Computed values

Q: What does PBE0-D3(BJ)//ωB97X-D3(BJ) give for the gas-phase dissociative ionization e⁻ + GaMe2Br → GaMe2⁺ + Br + 2 e⁻ (remark: not checked against measurements)?
A: The thermochemical threshold at 0 K is 10.01 eV.

Q: What does ωB97M-V//ωB97X-D3(BJ) give for the gas-phase dissociative electron attachment e⁻ + InBrI → InI + Br⁻ (remark: not checked against measurements)?
A: The thermochemical threshold at 0 K is -1.74 eV.

Q: What does PBE0-D3(BJ)//ωB97X-D3(BJ) give for the gas-phase dissociative ionization e⁻ + Si(OMe)3(OtBu) → Si(OMe)2(OtBu)⁺ + OCH3 + 2 e⁻ (remark: not checked against measurements)?
A: The thermochemical threshold at 0 K is 10.92 eV.

Task: estimate the PBE0-D3(BJ)//ωB97X-D3(BJ) result for the gas-phase dissociative electron attachment e⁻ + Si(tBu)F3 → SiF3⁻ + tBu (remark: not checked against measurements).
Answer: thermochemical threshold at 0 K 1.40 eV